DFT results

Task: estimate the r2SCAN+D3(BJ) result for tetragonal RbScO2 in P4/nmm (P = 3 GPa).
Answer: enthalpy relative to the P63/mmc structure 86.80 meV/atom